Task: estimate the optB86b-vdW on r2SCAN geometries result for dissolved Ti in HfC (Fm-3m) (rich limits set by the pure elements or spontaneous vacancies, ignoring other compounds) (remark: not checked against measurements).
Answer: equilibrium activation energy of diffusion as an interstitial, from its most stable site (Hf-rich) 8.99 eV and equilibrium activation energy of diffusion as an interstitial, from its most stable site (C-rich) 10.41 eV

Task: estimate the DFT (r2SCAN) result for a Pt atom occupying a Si lattice site (Pt(Si)) in 4H-silicon carbide (4H, q = +2, Si site (4 × C at 1.89–1.90 Å)) (remark: such values missed their lab check).
Answer: initial-state C 1s binding-energy shift from the perfect crystal (mean over 2 atoms 2.0 Å from the defect's centre, the lower in value of 2 sorts there) 2.22 eV and initial-state C 1s binding-energy shift from the perfect crystal (mean over 2 atoms 2.0 Å from the defect's centre, the higher in value of 2 sorts there) 2.29 eV

Q: What does harmonic transition-state theory on optB88-vdW//rev-vdW-DF2 give for the elementary step Ni(CH3N(CH3)CH2CHN(CH3)CH3)_ad → Ni_ad + CH3N(CH3)CH2CHN(CH3)CH3_ad on aluminum-terminated NiAl(100) (remark: the same calculation in rev-vdW-DF2 missed its lab check on barriers)?
A: The log10 of the forward rate constant in s⁻¹ (200 °C) is 0.3, the log10 of the forward rate constant in s⁻¹ (300 °C) is 2.5, the log10 of the forward rate constant in s⁻¹ (400 °C) is 4.0 and the log10 of the backward rate constant in s⁻¹ (300 °C, per site at unit coverages) is 2.8.

Task: estimate the BEEF-vdW on rescaled rev-vdW-DF2 geometries result for I in place of one Ni atom 3.3 Å below the Ni/Si-terminated NiSi(010) surface (axes b < a < c) (remark: the same calculation in rev-vdW-DF2 missed its lab check on pure metals; metastable, as a structure with a displaced host atom lies over 1 eV lower; reference state: metastable, as a structure with a displaced host atom lies lower).
Answer: segregation energy (from the like site 5.0 Å deep, negative if this site is favored) -0.31 eV

Task: estimate the r2SCAN+rVV10 + harmonic transition-state theory on rescaled r2SCAN geometries and vibrations result for Br interstitial migration in cubic PtAl2 (platinum dialuminide) (Fm-3m, cubic) (resting state: Br_Pt + kicked-out Pt) (remark: not checked against measurements; the lowest interstitial has a host atom off its site, which may take a high barrier to reach; in the undisturbed crystal it would dissolve less, bind to vacancies much more strongly and perhaps move faster; one saddle of the network is mostly a move of host atoms, with an assumed prefactor; reaching this path from the most stable site may cost more).
Answer: log10 of the diffusivity in m²/s (100 °C) -43.6, log10 of the diffusivity in m²/s (400 °C) -27.1, log10 of the diffusivity in m²/s (800 °C) -19.5, activation energy of diffusion (Arrhenius slope at 400 °C) 2.74 eV and log10 of the diffusion prefactor D0 in m²/s (400 °C) -6.6

Task: estimate the transition-state theory on PBEsol result for a single Zn adatom on clean MgO(100) (remark: the same calculation in r2SCAN+rVV10 missed its lab check on barriers; the prefactor is assumed, and may be tenfold off; only a scale, as the barrier is under 3 kT).
Answer: rate per path of hopping in the easiest direction (25 °C) 1.6e+12 s⁻¹, rate per path of hopping in the easiest direction (100 °C) 2.6e+12 s⁻¹, rate per path of hopping in the easiest direction (250 °C) 5e+12 s⁻¹ and rate per path of hopping in the easiest direction (400 °C) 7.7e+12 s⁻¹

Q: What does HSE06 on r2SCAN geometries give for Si:Be (Fd-3m, [Be] = 7.7×10²⁰ cm⁻³, 1.56% of Si sites) (non-SOC calculation, ordered array of neutral impurities, host at its undoped r2SCAN lattice constants) (remark: not checked against measurements)?
A: The number of free holes per dopant is 2 and the calculated band gap of the undoped host is 1.142 eV.

Task: estimate the rev-vdW-DF2 result for the reaction Zr(N(CH3)2)2(Cp)* → Zr(N(CH3)2)(Cp)* + N(CH3)2* on Al-terminated D023-ZrAl3(110).
Answer: Zr-N distance in the transition state (breaking bond) 3.86 Å, magnitude of the transition state's imaginary frequency (rigid slab) 69 cm-1, net Bader charge on the adsorbate in the transition state -0.77 e and zero-point correction to the forward barrier -0.07 eV

Q: What does DFT (r2SCAN) give for Ge on W's site in amorphous Ta40W35Si25 (mean over sites) (remark: a learned potential made the glass)?
A: The Bader charge of Ge is -0.68 e, the Bader volume of Ge is 16.5 Å³, the magnetic moment of Ge is 0 μB and the distance from Ge to its nearest atom is 2.50 Å.

Q: What does r2SCAN ΔSCF on HSE06 geometries give for an O atom (bonded to 3 Al at 1.79 to 1.85 Å; 2.6 Å from the defect's centre; 1.1 Å into the amorphous Al2O3 from the interface at the N face (000-1) of GaN) at an N vacancy (charge +1; 0.9 Å into the GaN from the interface at the N face (000-1) of GaN) in a stack of Al2O3 on GaN(0001) (remark: atoms' shifts narrowly missed their lab check; one small model of the interface; the glass has partly ordered)?
A: The core-level O 1s binding-energy shift (relative to the same atom without the defect) is 0.86 eV.

Task: estimate the LAK on r2SCAN geometries result for Sn-doped InAlP2 (P-4m2, 3.12% of In sites substituted, 3.4×10²⁰ cm⁻³) (non-SOC calculation, ordered alloy host at its undoped r2SCAN lattice constants, periodic neutral impurity array) (remark: not checked against measurements; its carriers are neither clearly free nor bound).
Answer: calculated change in the band gap on doping (between the host-like band edges) -0.020 eV

Task: estimate the HISS result for extra O atom at an interstitial site near the amorphous HfO2/amorphous In3GaZn2O8 interface (5.8 Å into the amorphous In3GaZn2O8 from interface 2, bonded to 1 O at charge +2, bonded to 1 Ga + 2 In + 1 Zn at charge -2, Fermi level at the VBM of amorphous In3GaZn2O8, against O2 molecules) (remark: one site in one model; the defect moves or rebonds away from this site; not converged with the cell's size; its depth differs with its charge; not checked against measurements).
Answer: formation energy (charge +1) 0.02 eV

Q: What does DFT (r2SCAN) give for Co on Ge's site in rutile GeO2 (P42/mnm) (net spin 0 μB at charge -1 and 1 μB at charge -2, in a metastable form at charge -2) (remark: a lower electronic state was found; a real capture probably passes through an excited state; one charge would lose its carrier to a band; from an extrapolated curve; such barriers missed their lab check, and real ones can be far lower)?
A: The Marcus capture barrier (electron capture at charge -1) is 0.80 eV and the Marcus capture barrier (hole capture at charge -2) is 1.49 eV.

Q: What does RPBE//r2SCAN+rVV10 give for the reaction PH3(g) + Cl* → PH2* + HCl(g) (exchange with a surface group; the molecule's H atom bonds to the surface group's Cl atom, and the rest of the molecule stays on the surface) at a surface Ga atom at the trench's edge on β2(2×4) reconstruction of otherwise bare GaAs(001) (neighbouring As atom carrying H, lateral cell area 2.55 nm²) (remark: not checked against measurements; a higher saddle may lie on the way; the barrier may be largely the molecule's release from another site; the path ends above the lowest product, and the step's own rise may be far lower)?
A: The overall barrier (largest rise from any state to a later one, desorption included) is 1.93 eV.

Task: estimate the r2SCAN+rVV10 result for a bilayer of GaSe-type GaInSe2 (Se-Ga-In-Se from the bottom) on ZrSe2 in AbC AbbA stacking (stacking order: bottom → top, anions: uppercase, in-plane lattices: strained to match) (remark: not checked against measurements).
Answer: interlayer spacing between the facing atomic planes 3.129 Å, electrostatic potential step (vacuum above minus below) -242.0 mV, interlayer shear mode of rigid layers 15.5 cm-1, interlayer breathing mode of rigid layers 27.2 cm-1 and electron transfer from the lower layer to the upper -1.13 ×10¹² cm⁻²

Task: estimate the rev-vdW-DF2 result for an ordered monolayer of the carboxylic acid C7H5F9O2 (R-COOH → RCOO* + H*, R = 1H,1H,2H,2H-perfluorohexyl, H* on a surface anion) on bare monoclinic WO3(001) (1.84 molecules per nm², 1 per cell) (remark: not checked against measurements; protons moved, so the layer isn't quite the equation's product).
Answer: reaction energy per molecule (from the uncoated surface and the gas, negative if favourable) -1.67 eV and reaction energy per area (from the uncoated surface and the gas, negative if favourable) -3.1 eV/nm²

Q: What does TASK on r2SCAN geometries give for GaP (F-43m) with Zn replacing 3.12% of the Ga atoms (7.7×10²⁰ cm⁻³) (non-SOC calculation, ordered array of neutral impurities, host at its undoped r2SCAN lattice constants) (remark: the same calculation in HSE06 missed its lab check)?
A: The optical effective mass (undoped host with as many holes in rigid bands) is 0.436 m_e and the unscreened plasma energy (undoped host with as many holes in rigid bands) is 1.56 eV.

Task: estimate the r2SCAN with semicore states result for a Ga atom (bonded to 5 O at 1.86 to 2.01 Å) in amorphous indium gallium zinc oxide with an atomic ratio of In:Ga:Zn = 3:1:1 (defect-free, melt-quenched sample 7) (remark: such values missed their lab check; a learned potential made the glass).
Answer: quadrupole coupling C_Q of ⁷¹Ga -10.7 MHz

Task: estimate the optB88-vdW//rev-vdW-DF2 result for decomposition of adsorbed CCC to adsorbed C2 and adsorbed atomic carbon on Al/Co-terminated CoAl(110) (remark: not checked against measurements; the program warned about an electronic state).
Answer: reaction energy (each species adsorbed separately) -0.14 eV

Q: What does PBEsol on HSE06 geometries give for an O vacancy (charge 0; 4.9 Å into the amorphous GeO2 from the interface; nearest its centre are Ge at 1.6 Å, O at 2.6 Å and O at 2.9 Å) in a stack of GeO2-covered Ge(001) (remark: atoms' shifts narrowly missed their lab check; one small model of the interface; atoms move off their sites)?
A: The initial-state Ge 2p binding-energy shift caused by the defect (one atom 1.6 Å from the defect's centre) is -2.23 eV, the initial-state O 1s binding-energy shift caused by the defect (one atom 2.6 Å from the defect's centre) is -0.97 eV, the initial-state O 1s binding-energy shift caused by the defect (one atom 2.9 Å from the defect's centre) is -0.06 eV, the initial-state Ge 2p binding-energy shift caused by the defect (one atom 3.1 Å from the defect's centre) is -0.36 eV, the initial-state O 1s binding-energy shift caused by the defect (one atom 3.1 Å from the defect's centre) is -1.42 eV and the initial-state Ge 2p binding-energy shift caused by the defect (one atom 3.2 Å from the defect's centre) is 0.19 eV.

Task: estimate the hybrid DFT (HSE06) result for the F-vacancy pair (F(O)–Vac(O)) in tetragonal HfSiO4 (hafnium silicate) (I4_1/amd, tetragonal) (charge 0, spin 1/2, about Cs symmetry, nucleus: Hf with 1 F at 2.06 Å and 7 O at 2.07 to 2.29 Å, 4.36 Å from the atom with the most spin) (remark: this charge is never the stable one).
Answer: net spin on the atom (in its Voronoi cell) 0.006 electrons, net p spin on the atom (in its PAW sphere) 0.001 electrons and net d spin on the atom (in its PAW sphere) 0.005 electrons

Q: What does harmonic transition-state theory on RPBE//rev-vdW-DF2 give for the reaction Hf(N(CH3)2)3(NH2)(Cp)* → Hf(N(CH3)2)3(Cp)* + NH2* on Hf/N-terminated HfN(100) (remark: only an estimate, as no saddle converged)?
A: The log10 of the forward rate constant in s⁻¹ (200 °C) is 4.1, the log10 of the forward rate constant in s⁻¹ (300 °C) is 5.6, the log10 of the forward rate constant in s⁻¹ (400 °C) is 6.7 and the log10 of the backward rate constant in s⁻¹ (300 °C, per site at unit coverages) is 9.6.

Task: estimate the HSE06//r2SCAN+rVV10 result for the removal of one surface atom as GeCl2(g) on Ge(111) with a full top-site Cl termination (one Cl per top Ge atom) after adsorbing 3.2 Cl per nm² (lateral cell area of 1.25 nm²) (remark: not checked against measurements; a rebuilt layer, which a real surface needn't reach; an upper bound).
Answer: removal energy (at the easiest site found, with any ligands taken from the surface) 0.55 eV

Task: estimate the PBEsol ΔSCF on r2SCAN geometries result for the Hf-Nb pair (Hf(Zr)–Nb(Zr)) in baddeleyite (zirconia) (charge +1, atom: O with 1 Hf at 2.15 Å, 2 Zr at 2.18 to 2.27 Å and 1 Nb at 2.28 Å, 2.2 Å from the defect) (remark: such values missed their lab check).
Answer: core-level O 1s binding-energy shift (relative to the same site in the perfect crystal) 0.13 eV and core-level O 1s binding-energy shift (relative to the mean over O's sites in the perfect crystal) 0.35 eV